When the reaction Ru(tmm)(CO)3 → Ru(tmm)(CO)2* + CO (Ru(tmm)(CO)3 = tricarbonyl(trimethylenemethane)ruthenium) at a full inhibitor layer of bis(dimethylamino)dimethylsilane (bound by SiMe2(NMe2)2 + H* → SiC4H12N* + C2H7N; 1.8 per nm²) on a-Al2O3 with an OH site density of 7.2 sites/nm² (1.11 nm² cell) is calculated with ωB97M-V//r2SCAN+rVV10 (remark: not checked against measurements; one patch of a glass that a learned potential made; the slab has a lower form), the ΔEr for forming the adsorbed products from the non-interacting reactants is 0.97 eV and the reaction energy to the fully separated products, referenced to the separated reactants is 1.20 eV.
When the gas-phase ligand-exchange reaction Al(C2H5)3 + AlH3 → AlH(C2H5)2 + AlH2(C2H5) is calculated with ωB97X-D3(BJ), the ΔSr(T = 298 K, P = 1 bar) is 34.2 J/(mol K) and the ΔZPVE from reactants to products is 2.3 kJ mol⁻¹.
We ran DD-r2SCAN on a nearest-neighbor H(i)–Cl(O) pair in cubic Cu2O [Pn-3m, No. 224] (in its lowest form at each charge) (remark: not checked against measurements) and found that its ε(+/0) − Ev is 0.26 eV, its dε(+1/0)/dP, referenced to the VBM is -1 meV/GPa and its pressure derivative of the (+1/0) level depth below the conduction-band minimum is 21 meV/GPa.
When the C-C pair (interstitial C) in Rh [Fm-3m] (108-site supercell, 2.88 Å apart, sharing 2 host neighbours, each C beside 6 Rh) is calculated with PBEsol on rescaled r2SCAN geometries (remark: not checked against measurements), the binding energy Eb (positive values indicate an attractive interaction) is -0.203 eV.
When adsorbed CH3CCH2 on Cu(111) is calculated with rev-vdW-DF2, the shortest interfacial C–Cu bond, adsorbate C to surface Cu is 1.99 Å, the r_max(C–H), adsorbate-internal bonds is 1.11 Å and the largest C-C bond length inside the adsorbate is 1.52 Å.
We ran one-shot HSE06 on r2SCAN+rVV10 orbitals and geometries on a free-standing (001) film of 6 cation layers cut from brookite (Pbca) TiO2 (indexed on a 9.2 × 5.4 × 5.1 Å cell, with 2 × (O replaced by 2 F) on each face per 50 Å² cell) (remark: not checked against measurements; these methods wrongly put other TiO2 phases below rutile) and found that its energy relative to the bulk rutile (P42/mnm) phase and free HF and H2O at 0 K is -76.8 meV per cation and its energy of the parent bulk crystal relative to bulk rutile (P42/mnm) is -42.7 meV per cation.
When the gas-phase dissociative ionization e⁻ + Nb(NtBu)Br → NbBr⁺ + NtBu + 2 e⁻ is calculated with B2GP-PLYP-D3(BJ)//ωB97X-D3(BJ) (remark: not checked against measurements), the thermochemical reaction threshold ΔE(0 K) is 12.85 eV.
We ran TASK on r2SCAN+rVV10 geometries on a shorted capacitor of tetragonal (P4mm) PbTiO3 (001) between Ir-ended IrAl(001) electrodes (16 cation planes thick, ending in TiO2 below and PbO above, CsCl-type IrAl strained to fit the film, abrupt single-domain model) (remark: not checked against measurements; the electrode is strained by up to 8.3%; carriers spilled into the film in r2SCAN+rVV10, so barriers and fields reflect a pinned band edge, not the interface; such voltages were far off in lab checks, mostly with the wrong sign) and found that its built-in potential Vbi (n-type Schottky barrier at the top electrode minus that at the bottom, at D = 0) is 0.54 V.
We ran r2SCAN-D4/SMD//B3LYP-D4 on the aqueous cleavage of the B-O bond of BF2-OSi(OH)3 (a cluster model of borosilicate glass) by acid hydrolysis with H3O⁺ (3 further explicit waters, etchant at 1 mol/L, associative path) (remark: this method missed its lab check; in ωB97M-V/SMD it lies below a neighboring minimum, so is no barrier from that side; probably too high, as the hydronium must stay beside the bond) and found that its ΔG of TS2 vs. separated reactants (H transfer, 25 °C) is -0.2 kJ mol⁻¹.
We ran r2SCAN on monoclinic HfO2 [P21/c, No. 14] (baddeleyite structure, axes a < b < c, β = 100°, in shear on (101) along [010], other stresses relaxed) and found that its shear stress (true) at 1.4% applied shear strain is 1.48 GPa, its shear stress (true) at 3.5% applied shear strain is 3.66 GPa, its shear stress (true) at 7% applied shear strain is 7.04 GPa, its shear stress (true) at 10.5% applied shear strain is 9.89 GPa, its shear stress (true) at 14% applied shear strain is 12.0 GPa and its shear stress (true) at 15.8% applied shear strain is 12.6 GPa.
When a rutile-based superlattice of TiO2 and GeO2 layered parallel to the (001) plane (3 and 3 cation planes in turn, stress-free, space group Amm2, the ideal rutile cell's axes a ≤ b) is calculated with PBEsol on r2SCAN+rVV10 geometries (remark: not checked against measurements), the average Born effective charge of O along the a axis is -2.55 e, the mean Born effective charge Z*bb of O is -2.55 e and the mean Born effective charge Z*cc of O is -2.87 e.
When vanadium replacing In in zinc-blende InP (neutral, 2 unpaired electrons) is calculated with PBEsol, the V self-force constant (same in all directions) is 11.8 eV/Å².